Simulation summary

At the HSE06 on r2SCAN geometries level, an O atom (bonded to 2 In, 1 Ga and 1 Zn; 3.13 Å from the defect) at an O vacancy (charge 0; the missing O was bonded to 2 In and 1 Ga; nearest metals Ga at 1.6 Å, In at 1.8 Å, In at 2.4 Å, Ga at 3.3 Å and Zn at 3.4 Å) in a-InGaZnO4 obtained at a quenching rate of 3 K ps⁻¹ (remark: such values missed their lab check; a learned potential made the glass) shows a ¹⁷O quadrupolar coupling constant C_Q of 2.16 MHz.

At the LAK on r2SCAN geometries level, an O atom (bonded to 2 In and 2 Zn; 2.66 Å from the defect) at interstitial H (charge -1; as H on metal; nearest metals Zn at 1.6 Å, In at 2.3 Å, In at 2.5 Å, Zn at 2.8 Å and In at 3.1 Å) in amorphous In-Zn-O with In:Zn = 1:2 (remark: such values missed their lab check; a learned potential made the glass; the structure isn't a minimum in HSE06; usually not the lowest form at this charge; includes a lasting rearrangement of the glass) shows a ¹⁷O quadrupolar coupling constant C_Q of 5.54 MHz.